r2SCAN+rVV10 predicts that the band of the symmetric C-H stretch of CH3 bonded to C (one mode per cell) at the reacting site after the step O-MoCl4* + BEt3 → O-MoEtCl3* + BEt2Cl (earlier: MoCl5 binds at O-H and loses Cl as HCl) on SiO2(101) (α-cristobalite, 4.9 single silanols/nm²) (1.6 nm² cell) (remark: not checked against measurements; the product may have lower forms) has an IR intensity per cell from the dynamic dipole normal to the surface of 0.2 km/mol.
DFT (PBEsol) gives the band of the bend of OH bonded to two Hf (the 5th highest in wavenumber of 5 such; one mode per cell) at the reacting site after the step O-H* + TiCl4 → O-TiCl3* + HCl on hydroxylated m-HfO2(-111) (2.3 terminal OH and 2.3 μ-OH per nm²) (1.3 nm² cell) (remark: not checked against measurements; the product may have lower forms; rough, from few k-points) an in-plane IR intensity per cell (x + y) of 170 km/mol.
DFT (PBEsol) gives the band of the C-H stretch of CH2 bonded to C and N (mixed with the symmetric C-H stretch of CH3 bonded to N; the lower in wavenumber of 2 such; 2 modes per cell) at the reacting site before the step N-Hf(NH2)(NEtMe)2* + NH3 → N-Hf(NH2)2(NEtMe)* + HNEtMe (earlier: Hf(NEtMe)4 binds at N-H and loses NEtMe as HNEtMe, then NH3 replaces the grafted group's NEtMe with NH2, releasing HNEtMe) on β-Si3N4(0001) with 6.0 NH2 and 6.0 NH per nm² (1.5 nm² cell) (remark: not checked against measurements; rough, from few k-points) an in-plane IR intensity per cell (x + y) of 340 km/mol.
DFT (PBEsol) gives the band of the Si-H stretch of SiH2 bonded to two O (the lower in wavenumber of 2 such; one mode per cell) at the reacting site after the step O-H* + O-SiH3* → (O)2SiH2* + H2 (earlier: SiH3(NiPr2) binds at O-H and loses NiPr2 as HNiPr2) on amorphous InGaZnO4 slab bearing 6.9 OH per square nanometer of surface (1.2 nm² cell) (remark: not checked against measurements; one small patch, and a learned potential made the glass; the product may have lower forms) an IR intensity per cell from the dynamic dipole normal to the surface of 11 km/mol.
DFT (PBEsol) predicts that the band of the bend of OH bonded to two Al and Hf (the higher in wavenumber of 2 such; 2 modes per cell) at the reacting site before the step O-H* + O-Hf(OH)3* → (O)2Hf(OH)2* + H2O (earlier: HfCl4 binds at O-H and loses Cl as HCl, then H2O replaces the grafted group's Cl with OH, releasing HCl (three times)) on surface-hydroxylated α-Al2O3(0001) with bridge-bonded OH at an areal density of 15.3 nm⁻² (1.4 nm² cell) (remark: not checked against measurements) has an IR intensity per cell from the dynamic dipole normal to the surface of 74 km/mol.
rev-vdW-DF2 predicts that the band of the Hf-N stretch of N bonded to two C and Hf (mixed with the rock of CH3 bonded to C; rock of CH3 bonded to N; the higher in wavenumber of 2 such; 2 modes per cell) at the reacting site after the step N-H* + Hf(NEtMe)4 → N-Hf(NEtMe)3* + HNEtMe on Si(100)-(2×1):H,NH2 (one of each per dimer, NH2 at the same end of every dimer in a row) (1.2 nm² cell) (remark: not checked against measurements; the product may have lower forms) has an IR intensity per cell from the dynamic dipole normal to the surface of 2.0 km/mol.
r2SCAN+rVV10 gives the band of the rock of CH3 bonded to Al (the lower in wavenumber of 2 such; one mode per cell) at the reacting site after the step AlHMe2 → AlMe2* + H* on adsorbate-free Mo(110) (1.1 nm² cell) (remark: not checked against measurements; the product may have lower forms) an IR intensity per cell from the dynamic dipole normal to the surface of 0.2 km/mol.